According to r²SCAN, N4 Y3 Zr2 (P-3m1, no. 164) has a mass that the first step takes up as Cu of 5.9 %.